{"compound": "Mg2Zn2SeTe3", "space_group": "P3m1", "method": "mTASK", "calculated band-gap energy [eV]": 2.97}
{"compound": "FeCoC", "space_group": "P2/m", "system": "spins up-down-up-down", "method": "WC", "calculated band-gap energy [eV]": 0.00}